Q: What does r2SCAN give for Ag1 As3 Hg2 O12 Sr2(100) (space group I4<sub>1</sub>/acd) (remark: may be polar)?
A: The surface energy γ is 0.89 J/m2.

Task: estimate the r²SCAN+U result for the (010) surface of Nb2Mo2O11 (space group P-1).
Answer: surface energy γ 0.42 J/m2

Q: What does r2SCAN give for the (201) face of magnesium tungsten oxide MgW<sub>2</sub>O<sub>6</sub> (space group P4<sub>2</sub>/mnm)?
A: The surface energy γ is 1.23 J/m2.

Q: What does r²SCAN+rVV10 give for the (201) face of cesium thallium phosphide Cs<sub>2</sub>TlP<sub>7</sub> (space group Cm)?
A: The surface energy γ is 0.31 J/m2.

Q: What does r2SCAN give for Ba2 F24 Ga4 K2 Mg7(111) (space group Fd-3m) (remark: may be polar)?
A: The surface energy γ is 0.61 J/m2.

Q: What does r2SCAN give for the (001) face of Li<sub>3</sub>NiIr<sub>5</sub>Zn intermetallic (space group Cm) (no spin)?
A: The surface energy γ is 1.83 J/m2.

Q: What does r²SCAN+rVV10 give for the (130) face of zinc bismuth antimonide Zn<sub>4</sub>BiSb<sub>7</sub> (space group P2<sub>1</sub>) (remark: may be polar)?
A: The surface energy γ is 0.57 J/m2.

Task: estimate the PBEsol result for the (221) face of HfZn<sub>2</sub>Al intermetallic (space group P4/mmm).
Answer: surface energy γ 2.03 J/m2